Calculated properties

| crystal | system | functional | remark | result |
|---|---|---|---|---|
| Cl/Si(100)-(2×1) with Cl-Si-Si-Cl dimers | etch step Cl2(g) → Cl (on the site's neighbour Si) + Cl (on the site's own Si), with the surface's Si-Si parted (the first reaction of Cl2 near the Si-O back bond of (*O)(*Si)(*SiCl)SiCl; O inserted in one of its back bonds), 1.18 nm² cell | HSE06-D3(BJ)//r2SCAN+rVV10 | r2SCAN+rVV10 missed its lab check on barriers; another bond may react more easily | E_a (from the adsorbed state) 0.77 eV; relative TS energy (separated reactants = 0) 0.56 eV; E_a,rev 2.84 eV; overall activation barrier ΔE‡ (largest uphill difference between any state and a subsequent one) 0.77 eV |
| Si0.5Ge0.5(100)(2×1) with one H per dimer atom | etch step (*Ge)2(*SiH)GeH + HCl(g) → (*Ge)2GeHCl + *SiH2 (HCl breaking the Ge-Si dimer bond), 1.22 nm² cell | ωB97M-V//r2SCAN+rVV10 | r2SCAN+rVV10 missed its lab check on barriers; one random arrangement of the alloy | E_a from the adsorbed state 1.54 eV; transition-state energy vs. reactants at infinite separation 1.37 eV; reverse reaction barrier 2.13 eV; E_a,overall (largest rise from any state to a later one) 1.54 eV |
| fully OH-covered 4H-SiC(0001) with one OH on each top Si site | reaction O-H* + MoO2Cl2 → O-MoOCl2(OH)*, 0.98 nm² cell | optB88-vdW//r2SCAN+rVV10 | r2SCAN+rVV10 missed its lab check on barriers; a higher saddle may lie on the way; a lower path may exist; an unconfirmed saddle; on the hexagonally stacked one of this polytype's two terraces | activation barrier relative to the adsorbed state 1.55 eV; E_TS − E(separated reactants) 1.07 eV |
| amorphous SiO2 with 4.1×10¹⁴ OH/cm² | reaction O-H* + SiMe3Cl → O-SiMe3* + HCl (SiMe3Cl = chlorotrimethylsilane), 1.45 nm² cell | rev-vdW-DF2//r2SCAN+rVV10 | r2SCAN+rVV10 missed its lab check on barriers; one patch of a glass that a learned potential made; the slab has a lower form | activation barrier relative to the adsorbed state 1.41 eV; E_TS − E(separated reactants) 0.59 eV |
| amorphous Si3N4 with 4.3 NH2 and 4.3 NH per nm² | reaction N-H* + RuO4 → N-RuO3(OH)*, 1.16 nm² cell | optB88-vdW//r2SCAN+rVV10 | r2SCAN+rVV10 missed its lab check on barriers; a lower path may exist; a spin crossing wasn't calculated; an electron probably moves on adsorption; its edge-sharing tetrahedra may be unusually reactive; its electronic state is in doubt; one patch of a glass that a learned potential made; the slab has a lower form | activation barrier relative to the adsorbed state 1.22 eV |
| bare Mo(110) surface | reaction [C4H4N]* + MoCl5 → Cl* + [C4H4N]MoCl4* at a full inhibitor layer of pyrrole (bound by pyrrole → C4H4N* + ½ H2; 4.6 per nm²), 1.54 nm² cell | rev-vdW-DF2//r2SCAN+rVV10 | not checked against measurements; an unconfirmed saddle; the adsorbed precursor is ionized, so this holds only at about one per cell | activation barrier relative to the adsorbed state 1.47 eV |
| bare Pt(111) surface | reaction hexyne → C6H9* + H* (by C-H scission; hexyne = 3-hexyne), 1.07 nm² cell | optB88-vdW//r2SCAN+rVV10 | r2SCAN+rVV10 missed its lab check on barriers; its electronic state is in doubt | activation barrier relative to the adsorbed state 1.02 eV; E_TS − E(separated reactants) -1.77 eV |
| hydroxylated monoclinic ZrO2(-111), with 4.5 bridging OH per nm² | reaction C4H10O3P* + H2 → BuPO3H2 + H* at a full inhibitor layer of butylphosphonic acid (bound by BuPO3H2 + OH* → PC4H10O3* + H2O; 4.5 per nm²), 1.33 nm² cell | HSE06-D3(BJ)//r2SCAN+rVV10 | r2SCAN+rVV10 missed its lab check on layers' densities and losses; an unconfirmed saddle; the reference surface relaxed to a lower form; the saddle may be that of another motion | activation barrier relative to the adsorbed state 2.76 eV; E_TS − E(separated reactants) 2.69 eV |
| pristine GaN(10-10) | etch step COF2(g) → COF (on 1 Ga and 1 N) + F (on 1 Ga) (COF2 breaking its C-F bond), 0.99 nm² cell | rev-vdW-DF2//r2SCAN+rVV10 | not checked against measurements; a barrierless path may exist; the path starts from an adduct; the saddle covers only a later part of the step | E_a (from the adsorbed state) 0.36 eV; relative TS energy (separated reactants = 0) -1.58 eV |
| amorphous silicon oxyfluoride (SiOF) whose F atomic fraction is 7% (represented by Si36F8O68) | reaction Si-F + HCl → Si-Cl + HF of one molecule with one Si-F bond, at the bond with the lowest transition state found | rev-vdW-DF2 on r2SCAN+rVV10 geometries | barely checked against measurements; the glass is a bond-switching model; probably about 0.2 eV too low, to judge by coupled cluster on molecules | barrier height from the molecule's lowest-energy configuration adjacent to the bond 1.54 eV |
| Si(001)-(2×1) with no spectator adsorbates around the reaction site | reaction H* + H* → H2(g) (recombinative desorption) at the two atoms of one dimer (Si-H and Sn-H), 2.36 nm² cell | r2SCAN+rVV10 | this method missed its lab check on barriers; the surface rearranged as it relaxed | activation energy barrier (E_a) 1.59 eV; E_b,rev referenced to the adsorbed products 0.38 eV |
| a-WO3 surface (4.1 OH nm⁻²) representing the native oxide of tungsten | reaction O-H* + Ru(EtCp)2 → O-Ru(EtCp)* + EtCpH (Ru(EtCp)2 = bis(ethylcyclopentadienyl)ruthenium) at a full inhibitor layer of acetic acid (bound by AcOH + OH* → C2H3O2* + H2O; 3.4 per nm²), less one molecule per cell,, 1.46 nm² cell | HSE06-D3(BJ)//r2SCAN+rVV10 | not checked against measurements; from a constrained structure, not a true saddle; its electronic state is in doubt; one patch of a glass that a learned potential made | activation barrier relative to the adsorbed state 1.70 eV |
| Ru(0001) whose terrace holds 1.0 O atoms per nm² | etch step *RuO2 + *O → RuO3(g) (the Ru is an adatom, and takes O from the terrace), 1.01 nm² cell | r2SCAN+rVV10 | not checked against measurements; a higher saddle may lie on the way | forward activation energy 1.20 eV; reverse barrier height referenced to the adsorbed products 0.04 eV; overall barrier including desorption (largest rise from any state to a later one) 6.19 eV |
| otherwise clean Si(001)-2×1 with one Ga atom in the nearest top site of the same kind that isn't bonded to the site | reaction H* + H* → H2(g) (recombinative desorption) at the two atoms of one dimer (Si-H and Si-H), 2.36 nm² cell | HSE06-D3(BJ)//r2SCAN+rVV10 | r2SCAN+rVV10 missed its lab check on barriers | activation energy barrier (E_a) 2.53 eV; E_b,rev referenced to the adsorbed products 0.55 eV |
| H-passivated Ge(001)-(2×1) with −1.5% biaxial in-plane strain | reaction H* + H* → H2(g) (recombinative desorption; both atoms leave one Ge atom) with both atoms from the first of two neighbouring top atoms that aren't dimerised (GeH-H and GeH-H), 2.48 nm² cell | rev-vdW-DF2//r2SCAN+rVV10 | r2SCAN+rVV10 missed its lab check on barriers | activation energy barrier (E_a) 1.49 eV; E_b,rev referenced to the adsorbed products 0.75 eV |
| bare surface of amorphous InGaZnO4 | reaction MoO2Cl2 → MoO2Cl* + Cl* (dissociative adsorption), 1.16 nm² cell | r2SCAN+rVV10 | this method missed its lab check on barriers; one patch of a glass that a learned potential made | activation energy E_a measured from the adsorbed state 0.78 eV; relative energy of the TS (separated reactants = 0) -2.32 eV; E_a,rev 0.13 eV |
| bare Au(111) surface | etch step HBr(g) → Br (on 3 Au) + H (on 1 Au) (HBr breaking its H-Br bond), 1.16 nm² cell | rev-vdW-DF2//r2SCAN+rVV10 | not checked against measurements | E_a from the adsorbed state 0.26 eV; transition-state energy vs. reactants at infinite separation 0.02 eV; reverse reaction barrier 0.31 eV; E_a,overall (largest rise from any state to a later one) 0.26 eV |
| amorphous HfO2 with 6.7 OH per nm² | reaction O-H* + Hf(MeCp)2Me2 → O-Hf(MeCp)Me2* + MeCpH (Hf(MeCp)2Me2 = dimethylbis(methylcyclopentadienyl)hafnium) at a full inhibitor layer of bis(dimethylamino)dimethylsilane (bound by SiMe2(NMe2)2 + H* → SiC4H12N* + C2H7N; 1.7 per nm²), 1.19 nm² cell | r2SCAN+rVV10 | not checked against measurements; a higher saddle may lie on the way; a surface atom is drawn up, over an unknown barrier; an unconfirmed saddle; crowded by its periodic images; one patch of a glass that a learned potential made | activation barrier relative to the adsorbed state 3.31 eV |
| clean TiN(100) surface | reaction [C5HF6O2]* + Ru(tmm)(CO)3 → [C5HF6O2]Ru(tmm)(CO)2* + CO (Ru(tmm)(CO)3 = tricarbonyl(trimethylenemethane)ruthenium) at a full inhibitor layer of hexafluoroacetylacetone (enol) (bound by Hhfac → C5HO2F6* + ½ H2; 2.8 per nm²), 1.78 nm² cell | r2SCAN+rVV10 | not checked against measurements; from a constrained structure, not a true saddle; its electronic state is in doubt | activation barrier relative to the adsorbed state 5.55 eV |
| amorphous Al2O3 with 7.2 OH per nm² | reaction nPrCOOH → C4H7O2* + H* (nPrCOOH = butanoic acid), 1.11 nm² cell | ωB97M-V//r2SCAN+rVV10 | r2SCAN+rVV10 missed its lab check on barriers; one patch of a glass that a learned potential made; the slab has a lower form | activation barrier relative to the adsorbed state 0.06 eV; E_TS − E(separated reactants) -1.43 eV |